With DD-PBE0 on HSE06 geometries, we obtain for the Ru_In defect in bixbyite In2O3 (charge +2, spin 3/2, on the In site with 6 O at a mean 2.18 Å, about S6 symmetry, nucleus: In with 6 O at 2.17 to 2.23 Å, 5.08 Å from the atom with the most spin, mean of 6 alike) (remark: the isotropic part lacks core polarization) an isotropic ¹¹⁵In hyperfine coupling a of -1.62 MHz and an axial ¹¹⁵In hyperfine coupling b (A∥ = a + 2b) of 0.10 MHz.
With DFT-HSE06, we obtain for the Cr_Ga defect in InGaZnO4 (space group #10) (Ga and Zn ordered in rows, charge +1, spin 1, about Cs symmetry, nucleus: In with 6 O at 2.16 to 2.27 Å, 3.61 Å from the atom with the most spin) (remark: the isotropic part lacks core polarization) an isotropic ¹¹⁵In hyperfine coupling a of 14.2 MHz and an axial ¹¹⁵In hyperfine coupling b (A∥ = a + 2b) of 1.27 MHz.